Computed values

compound & symmetry & case & method & remark & result \\
\hline
amorphous HfO2 with 6.7 OH per nm² & - & reaction O-H* + WF6 → O-WF5* + HF, 1.19 nm² cell, gas at 10 Pa & transition-state theory on HSE06-D3(BJ)//r2SCAN+rVV10 & r2SCAN+rVV10 missed its lab check on sticking probabilities; a higher saddle may lie on the way; a lower path may exist; includes a rearrangement of the surface; one patch of a glass that a learned potential made & log10(r$_{net}$ / s⁻¹) per site at 150 °C, competing reactions neglected 1.3; log10(r$_{net}$ / s⁻¹) per site at 250 °C, competing reactions neglected 3.4; log10(r$_{net}$ / s⁻¹) per site at 350 °C, competing reactions neglected 4.0; log10(r$_{net}$ / s⁻¹) per site at 450 °C, competing reactions neglected 4.1 \\
Si(100)-(2×1), with one H on each dimer atom & - & etch step (*Si)2(*SiH)Si(OH) + H2O(g) → (*Si)2Si(OH)2 + *SiH2 (H2O breaking the Si-Si dimer bond), 1.18 nm² cell & transition-state theory on ωB97M-V//r2SCAN+rVV10 with a CCSD(T) cluster correction & r2SCAN+rVV10 missed its lab check on barriers & log10 r (r in s⁻¹ per free site) from the gas phase at 1 Torr, 25 °C -15.8; log10 r (r in s⁻¹ per free site) from the gas phase at 1 Torr, 250 °C -8.0; log10 r (r in s⁻¹ per free site) from the gas phase at 1 Torr, 600 °C -3.8; log10 of the first-order rate constant in s⁻¹ for reaction of the adsorbed reactant at 25 °C -11.8; log10 of the first-order rate constant in s⁻¹ for reaction of the adsorbed reactant at 250 °C -1.6; log10 of the first-order rate constant in s⁻¹ for reaction of the adsorbed reactant at 600 °C 3.8 \\
amorphous InGaZnO$_4$ & - & O atom (of a hydroxyl; neighbours Zn at 1.95 Å (which has 4 O), In at 2.11 Å (6 O), In at 2.41 Å (6 O); H at 0.979 Å; 0.98 Å from the defect) at interstitial H (charge +1; as a hydroxyl; nearest metals Zn at 2.3 Å, Zn at 2.5 Å, In at 2.5 Å, In at 2.6 Å and In at 2.8 Å) & DFT-r2SCAN & such values missed their lab check; a learned potential made the glass & NQCC C_Q for ¹⁷O -4.90 MHz; EFG asymmetry parameter η 0.33 \\
amorphous SiO$_2$ with 4.1 OH per 100 Å² of surface & - & reaction [C7H18NO2Si]* + Ru(tmm)(CO)3 → [C7H18NO2Si]Ru(tmm)(CO)2* + CO (Ru(tmm)(CO)3 = tricarbonyl(trimethylenemethane)ruthenium) at a full inhibitor layer of (3-aminopropyl)triethoxysilane (bound by APTES + H* → SiC7H18NO2* + C2H6O; 1.4 per nm²), supercell area of 1.45 nm² & r2SCAN+rVV10 & not checked against measurements; one patch of a glass that a learned potential made; other bonds change too; the slab has a lower form & reaction energy from the separated reactants to the adsorbed products 0.29 eV; reaction energy between isolated reactants and isolated products 0.30 eV \\
Cl in place of one Si atom in the top plane of the Co/Si-terminated CoSi(100) surface & - & Cl relaxes off the site & r2SCAN+rVV10 on rescaled rev-vdW-DF2 geometries & the same calculation in rev-vdW-DF2 missed its lab check on pure metals; the slab may have a lower magnetic state; the clean slab may be magnetic & substitution energy of Cl for Si (Cl referenced to gas-phase HCl minus ½ H$_2$, Si to solid Si) 0.47 eV \\
homogeneous gas reaction in which TiCl$_4$ and SiH$_2$Cl$_2$ swap ligands to yield TiHCl$_3$ and SiHCl$_3$ & - & - & transition-state theory with Eckart tunneling on ωB97M-V//ωB97X-D3(BJ) & not checked against measurements; part of the path wasn't followed, so the barrier may be higher & high-pressure-limit log₁₀(reaction efficiency per collision) at 100 °C -21.1; high-pressure-limit log₁₀(reaction efficiency per collision) at 200 °C -17.8; high-pressure-limit log₁₀(reaction efficiency per collision) at 300 °C -15.6; high-pressure-limit log₁₀(reaction efficiency per collision) at 400 °C -14.0 \\
hydroxylated α-Al$_2$O$_3$(0001) surface (15.3 bridging OH nm⁻²) & - & reaction O-H* + O-MoCl4* → (O)2MoCl3* + HCl (later ligand exchange; following O-H* + MoCl5 → O-MoCl4* + HCl; the grafted Mo is bonded to one O of the surface), surface supercell of 1.37 nm² & HSE06-D3(BJ)//r2SCAN+rVV10 & r2SCAN+rVV10 missed its lab check on barriers & activation energy barrier (E$_a$) 1.10 eV \\
β-Si$_3$N$_4$(0001), surface coverage 6.0 NH$_2$ nm⁻² and 6.0 NH nm⁻² & - & reaction N-AlMe(OiPr)* + NH3 → N-Al(NH2)(OiPr)* + CH4 (co-reactant's ligand exchange; following N-H* + AlMe2(OiPr) → N-AlMe(OiPr)* + CH4; the grafted Al is bonded to one N and two NH2 of the surface), surface supercell of 1.50 nm² & transition-state theory on rev-vdW-DF2//r2SCAN+rVV10 & r2SCAN+rVV10 missed its lab check on barriers; a lower path may exist & log₁₀ of the first-order rate constant for reaction from the adsorbed state, in s⁻¹, at 300 °C 3.9; log₁₀ of the first-order rate constant for reaction from the adsorbed state, in s⁻¹, at 400 °C 5.2 \\
Al$_8$Mo$_3$ & C2/m & off-center substitutional Cl at the Mo site, Mo site with multiplicity 2 and Wyckoff letter a, axes chosen so that β = 101° & r2SCAN + defect scattering theory & not checked against measurements; only the initial slope, as a whole at.% may add far less; may not be converged with the cell's size & orientationally averaged specific residual resistivity (dilute limit) 4090 μΩ cm per at.%; dilute-limit defect resistivity per at.% for current along a 3380 μΩ cm per at.%; dρ_0,b/dc (c → 0) 5810 μΩ cm per at.%; specific residual resistivity along the c axis (dilute limit) 3370 μΩ cm per at.% \\
gaseous c-C2H4O & - & name: ethylene oxide & CCSD(T)//ωB97X-D3(BJ) & - & ionisation energy (vertical) 10.76 eV; IE_ad 10.52 eV \\
CH$_2$OH* dissociation to HCHO* + H* over the Ru/Si-terminated CsCl-type RuSi(110) slab & - & - & optB88-vdW//rev-vdW-DF2 & the same calculation in rev-vdW-DF2 missed its lab check & E$_{TS}$ − E$_{IS}$, with the adsorbed reactant as initial state 0.64 eV \\
bismuth-doped 4H-SiC (P6_3mc) containing 1.3×10²¹ cm⁻³ of substitutional Bi_Si (2.78% of that sublattice) & - & ordered neutral k-site dopants, 4 C neighbors, undoped-host lattice (r2SCAN), site sym. 3m, w/o SOC & LAK on r2SCAN geometries & not checked against measurements; another form is close in energy, and other methods may prefer it; its carriers are neither clearly free nor bound & doping-induced energy shift of the bottom level of the split CB edge manifold -0.339 eV; Bloch spectral weight of the lowest-lying level of the split CB edge 41 %; doping-induced shift of the second-lowest level of the split conduction band edge -0.012 eV; unfolded spectral weight of the second-lowest component of the split conduction band minimum 48 %; doping-induced shift of the third-lowest CBM sublevel 0.477 eV; spectral weight of the third-lowest level into which the conduction band edge splits 7 % \\
rhombohedral perovskite LaAlO$_3$ & - & interstitial Ti & DD-RSH-CAM & a lower state may be missing; less sure for a partly filled d or f shell; r2SCAN misplaces the host's 4f levels; the host's gap may be too wide; this method missed its lab check & double donor level (+/2+) above E$_v$ 4.57 eV; double donor level (+/2+) below E$_c$ 1.82 eV; donor level (0/+) above E$_v$ 5.82 eV; donor level (0/+) below E$_c$ 0.57 eV \\
gas-phase dissociation AlMe2(OtBu) → AlMe2 + OtBu & - & - & r2SCAN-D4//ωB97X-D3(BJ) & not checked against measurements & bond dissociation energy D_0 4.81 eV \\
gas-phase dissociative ionization e⁻ + TaCl5(PMe3) → TaCl4(PMe3) + Cl⁺ + 2 e⁻ & - & - & PBE0-D3(BJ)//ωB97X-D3(BJ) & not checked against measurements & E$_{th}$ (thermochemical, 0 K) 16.67 eV \\
gaseous SiHFBr & - & name: bromofluorosilyl radical & ωB97M-V//ωB97X-D3(BJ) & - & Si 3p character of the added electron's orbital in the geometry-optimised anion 43 %; Si 3s character of the added electron's orbital in the geometry-optimised anion 25 %; Br 4p character of the added electron's orbital in the geometry-optimised anion 14 %; H 1s character of the added electron's orbital in the geometry-optimised anion 10 %; F 2p character of the added electron's orbital in the geometry-optimised anion 6 %; excess-electron orbital RMS radius (optimised anion) 1.9 Å \\
the gas-phase reaction ZrF4(NH3) → ZrF4 + NH3 & - & - & a collision-limit estimate on r2SCAN-D4//PBE0-D3(BJ) & not checked against measurements & upper bound on log10(k∞/s⁻¹) at 200 °C 6.6; upper bound on log10(k∞/s⁻¹) at 300 °C 8.3; upper bound on log10(k∞/s⁻¹) at 400 °C 9.5 \\
clean (110) facet of Mo & - & reaction [S]* + MoO2Cl2 → Cl* + [S]MoO2Cl* at a full inhibitor layer of hexanethiol (bound by HexSH → C6H13* + S* + ½ H2; 2.6 per nm²), 1.54 nm² supercell, gas pressure 10 Pa & transition-state theory on r2SCAN+rVV10 & not checked against measurements; from a constrained structure, not a true saddle; the product can fall back, so it assumes a further step that takes 1 s; with estimated vibrations & log10(r$_{net}$ / s⁻¹) per site at 250 °C, competing reactions neglected -3.0; log10(r$_{net}$ / s⁻¹) per site at 400 °C, competing reactions neglected -2.3; log10(r$_{net}$ / s⁻¹) per site at 550 °C, competing reactions neglected -2.0 \\
fluorinated rutile SnO2(110), with 9.3 F per nm² & - & reaction Sn* + 4 F* + 2 Hacac(g) → Sn vacancy + SnF2(acac)2(g) + 2 HF(g) at a top Sn atom (originally bonded to 5 O and 1 F), 1.29 nm² cell & r2SCAN+rVV10 & this method missed its lab check on which materials etch; sensitive to the slab's thickness & overall ΔE per removed atom 4.91 eV \\
single gas-phase pair of neutral F and Au atoms & - & ΔE = E$_{pair}$ − ΣE_atom, lowest electronic state identified & scalar-relativistic r2SCAN & not checked against measurements & interatomic potential at 0.25 Å 6847.4 eV; interatomic potential at 0.3 Å 4399.3 eV; interatomic potential at 0.35 Å 2945.4 eV; interatomic potential at 0.4 Å 2052.5 eV; interatomic potential at 0.45 Å 1471.8 eV; interatomic potential at 0.5 Å 1072.0 eV \\
F-transfer step from adsorbed CFO to the W(110) surface, CFO* → CO* + F* & - & - & rev-vdW-DF2 & not checked against measurements & ΔE of reaction with adsorbates at infinite separation -1.20 eV \\
polar orthorhombic (Pca21) ZrO$_2$ with Y on 6.25% of the cation sites and compensating vacancies on 1.56% of the O sites & - & film orientation (111), +2% biaxial strain, single quasi-random Zr$_{30}$Y$_2$O$_{63}$ supercell, lowest unconstrained path located for switching 32 formula units & DFT-PBEsol & not checked against measurements & switching barrier E$_b$ 10.7 meV per formula unit \\
wurtzite AlN containing 4.17 at.% indium relative to total cations & - & relaxed lattice parameters and positions (zero stress), one Al$_{46}$In$_2$N$_{48}$ SQS, no configurational averaging & r2SCAN+rVV10 & - & volume per cation 21.11 Å3; ratio of lattice constants c/a 1.604; u$_{avg}$ (wurtzite internal parameter) 0.3813 \\
gas-phase dissociative electron attachment e⁻ + SeH(SMe) → SeH + SMe⁻ & - & - & B2GP-PLYP-D3(BJ)//ωB97X-D3(BJ) & not checked against measurements & E$_{th}$ (thermochemical, 0 K) 0.55 eV \\